DFT results

1. ScInAl₂N₄ [P3m1, no. 156]: PET-MAD-S 1.6 (machine-learned potential) arithmetic mean of the Voigt and Reuss shear moduli 76.01 GPa, Young's modulus (Voigt–Reuss–Hill average) 198.8 GPa, second-order elastic constant C11 279.7 GPa, second-order elastic constant C12 118.9 GPa, second-order elastic constant C13 112.7 GPa, second-order elastic constant C33 299.9 GPa
2. GaHfN₂F [P-6m2, no. 187]: PET-MAD-S 1.6 (machine-learned potential) arithmetic mean of the Voigt and Reuss shear moduli 39.94 GPa, Young's modulus (Voigt–Reuss–Hill average) 111.8 GPa, second-order elastic constant C11 247.3 GPa, second-order elastic constant C12 181.8 GPa, second-order elastic constant C13 69.78 GPa, second-order elastic constant C33 580.9 GPa
3. ZnSiN2 [R3m]: PET-MAD-S 1.6 (machine-learned potential) arithmetic mean of the Voigt and Reuss shear moduli 99.22 GPa, Young's modulus (Voigt–Reuss–Hill average) 252.7 GPa, second-order elastic constant C11 348.7 GPa, second-order elastic constant C12 113.4 GPa, second-order elastic constant C13 95.03 GPa, second-order elastic constant C33 368.7 GPa
4. Fe4Co3Pt [Cmmm]: PET-OMat-S (machine-learned potential) arithmetic mean of the Voigt and Reuss shear moduli 55.98 GPa, Young's modulus (Voigt–Reuss–Hill average) 151.5 GPa, Poisson's ratio from the Hill-averaged bulk and shear moduli 0.353, polycrystalline longitudinal elastic wave velocity v_l 4.922 km s⁻¹, transverse elastic wave velocity in the polycrystal 2.347 km s⁻¹, elastic Debye temperature θ_D 341.8 K
5. CsInS₂ [I-42d, no. 122]: PET-OMAD-S (machine-learned potential) arithmetic mean of the Voigt and Reuss shear moduli 9.03 GPa, Young's modulus (Voigt–Reuss–Hill average) 24.17 GPa, second-order elastic constant C11 60.62 GPa, second-order elastic constant C12 26.43 GPa, second-order elastic constant C13 17.02 GPa, second-order elastic constant C33 21.31 GPa
6. ordered PtGe₀.₅Si₀.₅ [Pmn2₁, no. 31]: MACE-MPA-0 (machine-learned potential) arithmetic mean of the Voigt and Reuss shear moduli 53.76 GPa, Young's modulus (Voigt–Reuss–Hill average) 145.9 GPa
7. TaSbO₅ [P2/m, no. 10]: MACE-MPA-0 (machine-learned potential) arithmetic mean of the Voigt and Reuss shear moduli 96.50 GPa, Young's modulus (Voigt–Reuss–Hill average) 244.8 GPa
8. 2H-WSe₂: rev-vdW-DF2 arithmetic mean of the Voigt and Reuss shear moduli 37.24 GPa, Young's modulus (Voigt–Reuss–Hill average) 89.52 GPa, second-order elastic constant C11 191.3 GPa, second-order elastic constant C12 38.34 GPa, second-order elastic constant C13 11.04 GPa; vs expt.: WSe2 (P63/mmc): Young's modulus = 258.6 GPa (monolayer)
9. CaNi₂GaSi [I4mm, no. 107]: PET-OMat-S (machine-learned potential) arithmetic mean of the Voigt and Reuss shear moduli 29.65 GPa, Young's modulus (Voigt–Reuss–Hill average) 79.88 GPa, second-order elastic constant C11 134.4 GPa, second-order elastic constant C12 36.77 GPa, second-order elastic constant C13 82.64 GPa, second-order elastic constant C33 123.5 GPa
10. Ba₂AlTaO₆ [P4/mmm, no. 123]: r2SCAN+D3(BJ)-ATM arithmetic mean of the Voigt and Reuss shear moduli 119.2 GPa, Young's modulus (Voigt–Reuss–Hill average) 291.9 GPa, second-order elastic constant C11 346.6 GPa, second-order elastic constant C12 111.8 GPa, second-order elastic constant C13 111.9 GPa
11. B1 LaP: LDA arithmetic mean of the Voigt and Reuss shear moduli 49.46 GPa, Young's modulus (Voigt–Reuss–Hill average) 123.8 GPa, second-order elastic constant C11 193.8 GPa, second-order elastic constant C12 27.80 GPa, second-order elastic constant C44 34.49 GPa, Poisson's ratio from the Hill-averaged bulk and shear moduli 0.252
12. Pb₃GeSn₂ [P3m1, no. 156]: PET-MAD-S 1.6 (machine-learned potential) arithmetic mean of the Voigt and Reuss shear moduli 15.52 GPa, Young's modulus (Voigt–Reuss–Hill average) 41.09 GPa, second-order elastic constant C11 62.22 GPa, second-order elastic constant C12 28.84 GPa, second-order elastic constant C13 25.13 GPa, second-order elastic constant C33 66.49 GPa